Computed values

Rb3Fe2S4 [No. 62] by r2SCAN+rVV10 => root-mean-square displacement of sulfur atoms along a at 298 K 0.125 Å, rms displacement of S along the b axis at 298 K 0.120 Å, S c-axis RMS displacement at 298 K 0.126 Å
CuTi2O2(PO4)2 [No. 14] by r²SCAN => root-mean-square displacement of copper atoms along a at 298 K 0.078 Å, rms displacement of Cu along the b axis at 298 K 0.092 Å, Cu c-axis RMS displacement at 298 K 0.078 Å, root-mean-square displacement of titanium atoms along a at 298 K 0.069 Å, rms displacement of Ti along the b axis at 298 K 0.069 Å, Ti c-axis RMS displacement at 298 K 0.070 Å
monazite lanthanum orthophosphate by r²SCAN => root-mean-square displacement of oxygen atoms along a at 298 K 0.087 Å, rms displacement of O along the b axis at 298 K 0.095 Å, O c-axis RMS displacement at 298 K 0.090 Å
TlZr2(PO4)3 [No. 167] by r²SCAN => Tl c-axis RMS displacement at 298 K 0.108 Å, √⟨u_⊥c²⟩ of Tl at 298 K 0.236 Å, Zr c-axis RMS displacement at 298 K 0.061 Å, √⟨u_⊥c²⟩ of Zr at 298 K 0.069 Å, P c-axis RMS displacement at 298 K 0.072 Å, √⟨u_⊥c²⟩ of P at 298 K 0.074 Å